First-principles data

DFT (PBEsol) predicts that rhombohedral Tl2Ga2Te3 in R-3m has a magnetic moment per atom of 0.00 μB/atom.
r2SCAN meta-GGA predicts that tetragonal Th2Ni2SnBi in P-4m2 has a magnetic moment per atom of 0.00 μB/atom.
HSE06 hybrid DFT gives hexagonal SrHgBi in P6_3mc a magnetic moment per atom of 0.00 μB/atom.
r2SCAN meta-GGA gives orthorhombic CaLaSi2H2 in Amm2 a magnetic moment per atom of 0.00 μB/atom.